## calcite-type manganese carbonate
PBE+D3 results
remark: D3 may have made this false
calculated energy band gap: 2.3 eV